Calculated properties

- gaseous TiCl2(NH3), name: amminedichlorotitanium: ωB97M-V//ωB97X-D3(BJ) change in the cation's energy on relaxing from the neutral's geometry -0.34 eV
- gaseous SiMe2(OMe)2, name: dimethoxydimethylsilane: ωB97M-V//ωB97X-D3(BJ) change in the cation's energy on relaxing from the neutral's geometry -0.73 eV